Calculated properties

## m-HfO₂, O vacancy (VO), charge -2, spin 1, on the O site with 4 Hf at a mean 2.20 Å, about C1 symmetry, nucleus: O with 3 Hf at 2.02 to 2.12 Å, 3.81 Å from the atom with the most spin
r2SCAN on HSE06 geometries results
remark: the ground state is unsure
eQV_zz/h at the ¹⁷O nucleus: 0.74 MHz
integrated spin magnetization in the atom's Voronoi volume: 0.044 electrons

## alpha-quartz SiO2 [P3221], Pt on Si's site, charge +1, spin 1/2, about C2 symmetry, nucleus: O with 1 Si at 1.68 Å and 1 Pt at 1.88 Å, 1.88 Å from the atom with the most spin, mean of 2 alike
r2SCAN on HSE06 geometries results
remark: the ground state is unsure
eQV_zz/h at the ¹⁷O nucleus: -9.96 MHz
integrated spin magnetization in the atom's Voronoi volume: 0.192 electrons

## alpha-Al2O3 [R-3c], C on O's site next to interstitial H, charge 0, spin 1/2, about C1 symmetry, nucleus: O with 4 Al at 1.84 to 2.04 Å, 2.59 Å from the atom with the most spin
r2SCAN on HSE06 geometries results
eQV_zz/h at the ¹⁷O nucleus: 2.05 MHz
integrated spin magnetization in the atom's Voronoi volume: 0.043 electrons

## monoclinic InGaZnO₄ [P2/m], pair made of Sn replacing Ga and the Ga vacancy (SnGa–VGa), Ga and Zn ordered in rows, charge -1, spin 1/2, about C1 symmetry, nucleus: O with 2 Ga at 1.88 to 2.21 Å and 2 Zn at 1.98 to 1.99 Å, 2.55 Å from the atom with the most spin
DD-PBE0 on HSE06 geometries results
remark: this charge is never the stable one; the sign means little, as η is near 1
eQV_zz/h at the ¹⁷O nucleus: -3.20 MHz

## monoclinic Ga₂O₃, pair made of Al replacing Ga and a native O interstitial (Al_{Ga}–Oᵢ), charge -1, spin 1/2, on the Ga site with 6 O at a mean 2.00 Å, about C1 symmetry, nucleus: O with 1 Al at 1.81 Å and 2 Ga at 1.88 to 1.93 Å, 2.12 Å from the atom with the most spin
r2SCAN on HSE06 geometries results
remark: this charge is never the stable one
eQV_zz/h at the ¹⁷O nucleus: 2.66 MHz
integrated spin magnetization in the atom's Voronoi volume: 0.185 electrons